Simulation summary

wurtzite AlN [P63mc], Cr on Al's site, charge -1, 4 unpaired electrons, no free-carrier scattering, 1e20 defects/cm³, averaged over directions; HSE06 (partly with r2SCAN force constants) + T-matrix and Boltzmann transport (remark: the same calculation in r2SCAN missed its lab check on dopants that give free carriers; the defect's scattering is probably a little low; leaves out scattering by the defect's spin or reorientation); lattice thermal conductivity at 300 K (with only the defect's force-constant change) 160 W/(m K)
the aqueous cleavage of the Si-O bond of Si(OH)3-OAl(OH)3⁻ (a cluster model of a silicate of Al) by water (helped by H3PO4), 3 further explicit waters, etchant at 1 mol/L, associative path; LC-ωPBE-D3(BJ)/SMD//B3LYP-D4 (remark: this method missed its lab check; in ωB97M-V/SMD it lies below a neighboring minimum, so is no barrier from that side; includes the metal's uptake of water; the metal may hold too few waters; forms with a further bridge, which can be much lower, were left out); Gibbs energy of the first transition state relative to the separated reactants (Si-O forms and H transfer, 25 °C) 49.8 kJ/mol; Gibbs energy of the second transition state relative to the separated reactants (H transfer, 25 °C) 42.9 kJ/mol
reaction CH3C(CH2)C(CH3)CH3* → dmbd* + H* on Al/Ru-terminated RuAl(110), dmbd: 2,3-dimethylbutadiene; optB88-vdW//rev-vdW-DF2 (remark: not checked against measurements); reaction energy (each species adsorbed separately) -0.47 eV
galena (PbS) [Fm-3m], substitutional Na on the Pb site, in the growth that favours it most, with chemical potentials relative to the elements of -1.79 eV for Na and -1.11 eV for Pb; r2SCAN+rVV10 with HSE06 band edges (remark: not checked against measurements); formation energy with Fermi level at valence band top (charge -1) -0.20 eV; formation energy with Fermi level in mid gap -0.60 eV
OsAl [Pm-3m], free-standing (110) slab, 2.33 nm thick,, 11 atomic layers; r²SCAN; relaxed interlayer spacing (layers 1 and 2 from the top) 2.118 Å; relaxed interlayer spacing (layers 2 and 3 from the top) 2.106 Å; relaxed interlayer spacing (layers 3 and 4 from the top) 2.121 Å
decomposition of surface-bound Al(CH3)2Cl to surface-bound Al(CH3)2 and Cl on Al-terminated Al3Ta(110) bearing an Cl precoverage of 8.6 per nm², 1.4 nm² cell; harmonic transition-state theory on rev-vdW-DF2 (remark: this method missed its lab check on clean surfaces' barriers; the layer has a lower arrangement that the search missed; the surface itself rearranges; the layer rearranges into a higher form than its reference, and a lower one may exist; may include a further rebuilding of the surface; may be too fast, as any rise to the separated fragments isn't counted); log10 of the reaction probability per collision from the gas (300 °C, if the layer doesn't block it) -20.1
gas-phase dissociative ionization e⁻ + BCl2(StBu) → BCl(StBu) + Cl⁺ + 2 e⁻; CCSD(T)//ωB97X-D3(BJ) (remark: not checked against measurements); thermochemical threshold energy at 0 K 17.81 eV
bare α-Al2O3(0001), reaction SiH2(NHtBu)2 → SiH2(NHtBu)* + NHtBu* (dissociative adsorption), 1.37 nm² cell; transition-state theory on rev-vdW-DF2//r2SCAN+rVV10 (remark: r2SCAN+rVV10 missed its lab check on barriers); log10 of the rate constant of crossing the barrier in s⁻¹ (from the adsorbed state, 100 °C) 5.0; log10 of the rate constant of crossing the barrier in s⁻¹ (from the adsorbed state, 200 °C) 6.8; log10 of the rate constant of crossing the barrier in s⁻¹ (from the adsorbed state, 300 °C) 7.9; log10 of the rate constant of crossing the barrier in s⁻¹ (from the adsorbed state, 400 °C) 8.8